Task: estimate the r2SCAN+rVV10 result for a surface Ru atom (bonded to 6 Al and 4 Ru, and to O of the adsorbate; level with the adsorbate-free surface's top heavy atom; one of 2 alike) beside adsorbed atomic O on bare RuAl(110) surface (adsorbed at a surface density of 1.00 × 10¹⁴ per cm²).
Answer: shortest bond length Ru-Al 2.54 Å, longest bond length Ru-Al 2.76 Å, shortest bond length Ru-Ru 2.92 Å, longest bond length Ru-Ru 3.01 Å and bond length Ru-O (to the adsorbate) 2.01 Å